Simulation summary

[r2SCAN meta-GGA] KCu4Cl5 (I-4): mass per unit volume = 3.49 g/cm³, crystal binding energy relative to isolated atoms = 3.17 eV per atom
[r2SCAN meta-GGA] half-Heusler MnPdSb (F-43m): mass per unit volume = 7.87 g/cm³, decomposition energy (negative if stable) = -70 meV per atom, crystal binding energy relative to isolated atoms = 3.77 eV per atom, total density of states (TDOS) at EF = 0.30 per eV per atom
[r2SCAN+rVV10] lanthanum palladium selenide (La2PdSe4) (P4/mmm, No. 123): mass per unit volume = 6.23 g/cm³, crystal binding energy relative to isolated atoms = 5.12 eV per atom
[r2SCAN meta-GGA] thallium lead fluoride (TlPbF6) (Amm2, No. 38): mass per unit volume = 8.77 g/cm³, crystal binding energy relative to isolated atoms = 3.33 eV per atom, total density of states (TDOS) at EF = 0.23 per eV per atom